Calculated properties

crystal & symmetry & functional & remark & result \\
\hline
C3 Lu2 N6 & C2/m & GGA-PBEsol & - & Hill-averaged shear modulus GH 51.40 GPa; modulus of elasticity (Hill average) 134.4 GPa; ν_VRH 0.308; longitudinal wave speed cL in a polycrystal 5.553 km s⁻¹; polycrystalline transverse sound velocity 2.927 km s⁻¹ \\
Ag5 Pt1 & Cmmm & GGA-PBEsol & - & Debye temperature (elastic) 242.2 K \\
Al3 Ir1 Mg2 & P63/mmc & HSE & - & mean density of states in a window of roughly ±0.4 eV centred on EF 0.324 states/eV per atom \\
Mg2Cd2ZnTe5 & R3m & PET-OMat-S+D3(BJ) (machine-learned potential) & without LO-TO splitting & highest Γ-point phonon frequency 281 cm^-1 \\